| Crystal | Symmetry | System | Theory | Hole effective mass (harmonic mean over directions) [mₑ] |
|---|---|---|---|---|
| bismuth selenide bromide | Pnma | keeping the BiSBr lattice | r2SCAN+D4 | 0.550 |